Computed values

r²SCAN predicts that HgPtTeO₆ (P3̄1c) has a splitting of the top two valence bands of 0.00 eV.
r²SCAN gives Na₂CaZrO₄ (P2/m) a splitting of the top two valence bands of 0.11 eV.
r²SCAN gives SrHgZnF6 (P-31c) a splitting of the top two valence bands of 0.00 eV.
r2SCAN+rVV10 predicts that ordered RbLiPS₃ (C2/m) has a splitting of the top two valence bands of 0.12 eV.